| compound | space group | system | theory | remark | density of states within about 0.4 eV of the Fermi level [states/eV per atom] |
|---|---|---|---|---|---|
| Sc5ZrIn4 | P4/mmm | - | r2SCAN+D3(BJ) | - | 0.774 |
| SrHg3 | P6_3/mmc | - | rSCAN | - | 0.475 |
| SrPdAuSi2 | I-4m2 | - | HSE06 hybrid DFT | - | 0.349 |
| RuCoNi2Si8 | Fmmm | Zn substituting for Ni, 1 in 4 | DFT (PBEsol) | - | 0.250 |
| Ca3Ru4Ge4 | I-43m | Zn_Ge defect, 1 of 12 replaced | DFT (PBEsol) | - | 0.565 |
| RhBiS2 | R-3m | O substituting for S, 1 in 14 | r2SCAN meta-GGA | - | 0.192 |
| Ag5ZnSb | P4/mmm | Ni_Zn defect, 1 of 4 replaced | r2SCAN meta-GGA | - | 0.399 |
| TiZr2TaSe8 | C2/m | As substituting for Se (site 1 of 4), 1 in 16 | MS1 | - | 0.297 |
| iridium monoboride | P6_3/mmc | neutral H_i defect, supercell of 32 atoms | TASK | - | 0.158 |
| Pd2Ni12Ge7 | P-6 | - | HSE06 hybrid DFT | - | 0.259 |
| ScIr2In | Fm-3m | neutral V_In defect, supercell of 32 atoms | r2SCAN meta-GGA | doubtful: the average over energy may be far from the value at the Fermi level itself, and can even change the other way | 0.282 |
| MgIrO4 | Pnc2 | - | HSE06 hybrid DFT | doubtful: the cells may be in different spin or electronic states, so their differences needn't come from the stated change | 0.445 |